Calculated properties

A surface Ru atom (bonded to 9 Ru, and to O and C of the adsorbate; level with the adsorbate-free surface's top heavy atom; one of 2 alike) beside intact adsorbed RuCpEt(CO)2 on bare Ru(0001) (coverage 0.99 per nm²) was studied in r2SCAN+rVV10 (remark: at best metastable, as a reacted form is lower), where its d$_{min}$(Ru–Ru) equals 2.57 Å, its longest Ru–Ru bond equals 2.76 Å, its Ru–O(ads) bond length equals 2.17 Å and its Ru–C(ads) bond length equals 2.25 Å.